formula; symmetry; functional; remark; formation energy [eV/atom]
AgAuP₂O₄; Pm, No. 6; r²SCAN+D3(BJ); -; -1.22
Cd₂ZnSeTe₂; Cm, No. 8; r²SCAN-L; doubtful: it includes the strain energy of another functional's geometry; -0.59